- α-cristobalite SiO2(101) with 4.9 single silanols per nm², band of the Si-O stretch of O bonded to Hf and Si (one mode per cell) at the reacting site after the step O-H* + HfCp2Me2 → O-Hf(C5H5)2Me* + CH4, 1.6 nm² cell: r2SCAN+rVV10 (remark: the product may have lower forms) average interatomic distance in the bonds that stretch 1.598 Å, Cartesian interatomic force constant along the bond 28.3 eV/Å², participation of the named motion in the band 58 %
- surface reaction Rh(hfac)(CO)2* -> Rh(hfac)(CO)* + CO* over the (111) facet of Rh precovered with 15.9 Zn per nm², 1.57 nm² cell, hfac: hexafluoroacetylacetonate: harmonic transition-state theory on r2SCAN+rVV10//rev-vdW-DF2 (remark: the same calculation in rev-vdW-DF2 missed its lab check on clean surfaces' barriers; the barrier may be too high, as the path starts above the reactants' lowest state; the slab's lower magnetic state isn't used; may be too fast, as any rise to the separated fragments isn't counted) decadic logarithm of the forward rate coefficient in s⁻¹ at 200 °C 2.6, decadic logarithm of the forward rate coefficient in s⁻¹ at 300 °C 4.7, decadic logarithm of the forward rate coefficient in s⁻¹ at 400 °C 6.2, log10 γ at 300 °C, γ = reaction probability per gas-surface collision -0.5
- IrSi in Pnma, Na migration by the vacancy mechanism, on Si's site, paired with a vacancy of Si, axes b < a < c: RPBE on r2SCAN geometries (remark: not checked against measurements; may not be converged with the cell's size; the host rearranges differently round the pair and the lone vacancy) solute–vacancy binding energy (positive = attractive) 1.11 eV
- N substituting for O together with added F near the amorphous SiO2/amorphous InGaZnO4 interface (structural model 2), 3.5 Å into the amorphous InGaZnO4 from interface 1: HSE06 hybrid DFT (remark: one site in one model; includes a wider rearrangement of the stack; an unsure charge correction; not checked against measurements) reaction energy of passivation with F2 as the atomic reservoir, E_F at midgap of amorphous InGaZnO4 (negative if exothermic) -2.01 eV, reaction energy for passivating the defect with HF and liberating 1/2 H2, Fermi level at the middle of the amorphous InGaZnO4 band gap (exothermic negative) 0.89 eV